Computed values

An O atom (in Br2HHfO; bonded to H and Hf, and to Hf of the surface) of the adsorbed product of the step O-HfBr3* + H2O → O-HfBr2(OH)* + HBr (earlier: HfBr4 binds at O-H and loses Br as HBr) on hydroxylated monoclinic HfO2(-111), with 2.3 terminal OH and 2.3 bridging OH per nm² (coverage 0.76 per nm²) was studied in r2SCAN ΔSCF on r2SCAN+rVV10 geometries (remark: its lab check passed, but had no case like this; the product may have lower forms), where its O 1s binding energy (referenced to the vacuum level of the adsorbate-free surface, calibrated to one measured line) equals 536.76 eV, its ΔE_B(O 1s) relative to the substrate line equals 1.55 eV, its initial-state contribution to the substrate-referenced oxygen 1s binding-energy shift equals 0.55 eV and its final-state component of the O 1s CLS (referenced to the substrate line) equals 1.00 eV.
Within PBEsol ΔSCF on r2SCAN+rVV10 geometries, an O atom (in FeHO; bonded to H and Fe; accepting an H bond from O) of the adsorbed product of the step O-Fe(C5H5)* + H2O → O-Fe(OH)* + CpH (earlier: FeCp2 binds at O-H and loses Cp as CpH) on α-cristobalite SiO2(101) with 4.9 single silanols per nm² (coverage 0.61 per nm²) (remark: its lab check passed, but had no case like this; the product may have lower forms) is found to have an O 1s binding energy (referenced to the vacuum level of the adsorbate-free surface, calibrated to one measured line) of 537.20 eV and a ΔE_B(O 1s) relative to the substrate line of -0.75 eV.